We ran B3LYP-D4/C-PCM with no outer waters on [Cr(CH3N5)2(OH)2(H2O)2]+ (solvent: water) (octahedral, quartet, ligand bound by 2 ring N, protonated at ring N ×2; ligand, in any protonation state: 5-aminotetrazolate) and found that its shortest bond length from Cr to the ligand's ring N is 2.055 Å, its longest bond length from Cr to the ligand's ring N is 2.111 Å, its shortest Cr–O(hydroxide) distance is 1.889 Å, its maximum Cr–OH bond distance is 1.909 Å, its min. Cr–water bond length is 2.087 Å and its Cr–H2O bond length (max) is 2.107 Å.